Simulation summary

crystal	system	functional	frozen-ion elastic constant C33 [GPa]
Hf0.5Zr0.5O2 (polar orthorhombic Pca2₁) doped with Ba on 3.12% of the cation sublattice and charge-balanced by vacancies on 1.56% of O sites	(001) film at -2% biaxial strain, one quasi-random Zr16Hf15BaO63 cell, single domain, axis 1 the long one and 3 along the polarization as counted from fluorite	r2SCAN+rVV10	437
wurtzite AlN with Sc on 41.7% of the cation sites	(0001) film at +3% biaxial strain, one quasi-random Al28Sc20N48 cell, single domain	r2SCAN+rVV10	314